crystal, space group, case, functional, remark, result
Sc6GeTe5, #12, "(010)-oriented surface, Te-terminated, with Te and 2 Sc beneath", r2SCAN, -, mean tensile surface stress (τ11 + τ22)/2 1.1 N/m
BaZnPF, #129, "P-on-F antisite, in the growth regime where the defect forms most readily", r2SCAN with HSE06 band edges, further charges may be stable, formation energy ΔEf with the Fermi level at the center of the bandgap 4.50 eV
La2S3, Pnma, "interstitial Li, in the growth that favours it most", r2SCAN+rVV10 with HSE06 band edges, "Its formation energy is below zero at every Fermi level, so either the crystal takes up this defect in bulk, or a competing phase that would limit it isn't listed", formation energy in the +1 charge state with the Fermi level at the valence band maximum -2.10 eV; formation energy in the 0 charge state with the Fermi level at the valence band maximum -0.39 eV
güggenite (Cu2MgO3), -, "neutral Cu vacancy, Cu-rich", r2SCAN, -, defect formation enthalpy ΔHf 2.0 eV
Cu2InAlTe4, I-4, "(101) surface, ending in Cu over Te and Cu, from the bulk band edges", r2SCAN+rVV10, -, electron affinity 3.9 eV
β-Si3N4, #176, defect pair of C incorporated on the N sublattice and a N vacancy, HSE06, -, metastable (2+/1+) level relative to the valence band maximum 1.17 eV; metastable (2+/1+) level's depth below the conduction band minimum 4.61 eV; metastable (1+/0) level relative to the valence band maximum 1.03 eV; metastable (1+/0) level's depth below the conduction band minimum 4.74 eV
LiLa2OsO6, #14, "(001)-oriented surface, terminated by a half-occupied layer of La2O2, with 2 O, LiOs, 2 O, La2O2 and 2 O beneath, from the bulk band edges", HSE06, -, ionization energy 3.9 eV
CuInSeS, I212121, "(110) surface, ending in Se over CuIn, from the bulk band edges", HSE06, -, ionization energy 5.7 eV